Computed values

At the vdW-DF-cx level, Au at the Sn position in Al4O7Sn (space group No. 31) (on 1 of 4 sublattice sites) shows a total spin magnetic moment of the cell of 1 μ_B and a maximum local spin moment of 0.433 μ_B.